Computed values

* VZnSF5(001) slab (P-1), terminated by a half layer of S, with a half layer of S and Zn beneath: r2SCAN meta-GGA isotropic surface stress f (tensile positive) -0.8 N/m